DFT results

[PBEsol+DMFT] MnNi3 (P63/mmc), (0001) surface, 4.0 Å film: maximum long-time d-shell magnetic moment in the paramagnetic phase = 3.850 μB, maximum equal-time d-shell moment = 3.943 μB
[DFT-LDA] cubic Sc2O3 (Ia-3) (remark: doubtful: it includes the strain energy of another functional's geometry): formation energy per atom = -3.97 eV/atom [lab value: formation enthalpy -1908.3 kJ/mol, or -3.9556 eV/atom (cubic, 298 K)]
[DFT (r2SCAN)] D019 WCo3 (P63/mmc): reflectance at 589 nm = 64.20 %, index of refraction at 589 nm = 5.913, extinction coefficient k at 589 nm = 4.276, index of refraction at 193 nm = 0.948, extinction coefficient k at 193 nm = 2.490
[DFT (r2SCAN)] Mg2In6Ga (Immm): electronic DOS in a window of about ±0.4 eV centered on the Fermi energy = 0.392 states/eV per atom
[DFT (PBEsol)] ZrWC2 (P3, no. 143), Zr-site vanadium (6-fold site), 1 in 9: electronic DOS in a window of about ±0.4 eV centered on the Fermi energy = 0.426 states/eV per atom
[hybrid DFT (HSE06)] Y4AsSe3 (Cmmm, no. 65), point defect Se_i[0], 32-atom cell, from the pure elements (remark: doubtful: it includes the strain energy of another functional's geometry): formation energy E_f = 1.28 eV
[PET-OMAD-S (machine-learned potential)] BaAl2Sn2 (P4/nmm): frequency of the lowest Γ-point optical mode (negative values denote imaginary frequencies) = 51.15 cm⁻¹
[hybrid DFT (HSE06)] La3Zn2Sn2 (Immm, no. 71): electronic DOS in a window of about ±0.2 eV centered on the Fermi energy = 0.590 states/eV per atom
[DFT (r2SCAN)] TaVMo8Si6 (C2, no. 5), neutral vanadium on the Si site (next to 8 Mo and 2 Si), 32-atom cell: average outward breathing displacement of the defect's nearest neighbours = 0.010 angstrom, largest host-atom relaxation distance = 0.037 angstrom
[B3PW91] RaHfO3 (Pm-3m, no. 221), point defect Sr_Ra, 1 in 8: theoretical maximum bandgap in the neighbourhood of the Fermi energy = 5.469 eV, theoretical energy gap between occupied and unoccupied states = 5.469 eV
[DFT (PBEsol)] YNbN2O (Ima2, no. 46): conduction-band effective mass = 0.44 m_0
[DFT (PBEsol)] HfTi2SiO8 (Imm2, no. 44): frequency of the lowest Γ-point optical mode (negative values denote imaginary frequencies) = -158.5 cm⁻¹
[DFT (PBEsol)] Zr3CuAl3Si2 (P-62m, no. 189): formation energy per atom = -0.68 eV/atom
[DFT (PBEsol)] Lu2Cu2In (100) (P4/mbm, no. 127), 10.9 Å film: theoretical VBM–CBM gap = 0.00 eV
[hybrid DFT (HSE06)] Hf2TiNbN4 (I-4m2, no. 119), point defect V_N[0] (next to 3 Hf, 1 Nb and 2 Ti), 32-atom cell, from the pure elements (remark: doubtful: it includes the strain energy of another functional's geometry): formation energy E_f = 2.61 eV
[DFT (r2SCAN)] Pt8Al21 (I41/a, no. 88), point defect Ni_Pt (10-fold site), 1 in 16: electronic DOS in a window of about ±0.4 eV centered on the Fermi energy = 0.196 states/eV per atom
[DFT (r2SCAN)] Ti5C4N (R-3m, no. 166), point defect P_C (site 2 of 2), 1 in 16: unit-cell edge length a = 3.071 angstrom, lattice constant c = 37.65 angstrom, doped-site bond distance d_avg, averaged over the 6 nearest neighbours = 2.298 angstrom, change in average atomic volume = 2.453 %
[hybrid DFT (HSE06)] In2MnTi2S6 (C2/m): net magnetization = 0.45 μB per atom
[DFT (PBEsol)] La2Pd2Pb (P4/mbm), Au substituting for Pd, 1 in 12: ΔE_sub = 0.03 eV
[DFT (r2SCAN)] SrCaMo2O8 (I-4): formation energy per atom = -2.80 eV/atom
[hybrid DFT (HSE06)] SiO2 (Cc, no. 9), point defect Br_O (site 2 of 4), 1 in 24: theoretical maximum bandgap in the neighbourhood of the Fermi energy = 3.674 eV, theoretical energy gap between occupied and unoccupied states = 2.313 eV, total spin magnetic moment of the cell = 1 μB, highest spin magnetic moment among all atomic sites = 0.134 μB [lab value: undoped SiO2 (amorphous, fused silica): band gap 8.9 eV]
[WC] Sc2TeSe (P-6m2), (11-20) surface, 9.7 Å film (remark: doubtful: it includes the strain energy of another functional's geometry): surface energy σ = 0.93 J/m2
[HISS] W3RhB3 (Cmcm), neutral W vacancy (15-fold site), 42-atom cell: electronic DOS in a window of about ±0.4 eV centered on the Fermi energy = 0.311 states/eV per atom
[TASK] GaAl4PAs4 (Cm, no. 8), point defect Ge_As (next to 3 Al and 1 Ga), 1 in 20: theoretical maximum bandgap in the neighbourhood of the Fermi energy = 2.144 eV, theoretical energy gap between occupied and unoccupied states = 0.000 eV